We ran MACE-MPA-0 (machine-learned potential) on AlGa2ScO6 (#146) ([11-20] axis strained uniaxially by -1%) and found that its average volume per atom is 10.1 Å³/atom.